First-principles data

intermetallic TiWNiAl₅ (P2, No. 3), uniaxial strain ∥ [010]: +1.5%
functional: r2SCAN
unit-cell edge length a: 4.845 angstrom
length of lattice vector b: 5.381 angstrom
c-axis length: 4.965 angstrom
theoretical density: 6.019 g/cc
average nearest-neighbor distance ⟨d_NN⟩: 2.639 angstrom
min. Ni–1NN distance: 2.639 angstrom

intermetallic RuPd₂Au₆ (Immm, No. 71)
functional: PBEsol
ΔH_f: 0.12 eV per atom

Cr3Sn (Pm-3n)
functional: r2SCAN
bulk modulus: 218 GPa

La8Pt2Se2TeS3 (C2/m), -2.25% biaxial strain in the (100) plane
functional: r2SCAN
unit-cell edge length a: 15.01 angstrom
length of lattice vector b: 8.279 angstrom
c-axis length: 8.445 angstrom
theoretical density: 7.179 g/cc
average nearest-neighbor distance ⟨d_NN⟩: 2.910 angstrom
min. Se–1NN distance: 2.959 angstrom

AgBiSiSe₄ (P1, No. 1)
functional: r2SCAN
remark: doubtful
electron effective mass m*: 0.89 m₀

Ta₈SeS₃ (I4mm, No. 107), P = 6 GPa
functional: r2SCAN+D3(BJ)
atomic volume: 16.4 Å3/atom

NbSi (niobium silicide) (Cmmm, No. 65)
functional: PBEsol
ΔH_f: -0.41 eV per atom

C₆H₈N₂O₃ (C2/c, No. 15)
functional: HSE06+D3(BJ)
electron effective mass m*: 2.87 m₀